Computed values

Compound, Case, Functional, Remark, Result
"α-phase Al2O3(0001) surface after hydroxylation, with an areal density of bridging OH of 15.3 nm⁻²", "reaction O-H* + O-AlEt2* → (O)2AlEt* + C2H6 (later ligand exchange; following O-H* + AlEt3 → O-AlEt2* + C2H6; the grafted Al is bonded to one O and one OH of the surface), 1.37 nm² cell", r2SCAN+rVV10, -, ZPE correction to the barrier -0.12 eV; zero-point vibrational contribution to the energy of reaction to the separated products -0.03 eV
Cl/Ge(100)-(2×1) with Cl-Ge-Ge-Cl dimers, "etch step (*Ge)2(*GeCl)GeCl + NH3(g) → (*Ge)2(*GeCl)Ge(NH2) + HCl(g) (NH3 replacing Cl), 1.28 nm² cell", r2SCAN+rVV10, the saddle may be that of another motion, zero-point vibrational energy (ZPVE) correction to the barrier height from the adsorbed state -0.15 eV; ZPE correction to the transition-state energy relative to the separated reactants -0.02 eV
"strained Si0.5Ge0.5(001)-(2×1):H, lattice-matched in plane to Si (−2.0%), with the reaction site excluded from the H coverage", "reaction SiH2Cl2(g) → SiH2Cl* + Cl* (dissociative adsorption) at the two atoms of one dimer (bare Ge and bare Ge), 2.36 nm² cell", r2SCAN+rVV10, one random arrangement of the alloy, ZPE(TS) − ZPE(adsorbed state) -0.02 eV; zero-point energy correction to the transition-state energy relative to the separated reactants -0.01 eV; ΔZPE_ads before reaction 0.01 eV; change in zero-point energy from the separated reactants to the product 0.01 eV
otherwise clean Al0.5Ga0.5As(110) surface, "reaction H* + H* → H2(g) (recombinative desorption) at two bonded surface atoms (Ga-H and As-H), 1.36 nm² cell", r2SCAN+rVV10, one random arrangement of the alloy, ZPE correction to the barrier -0.08 eV; zero-point vibrational contribution to the energy of reaction to the separated products -0.12 eV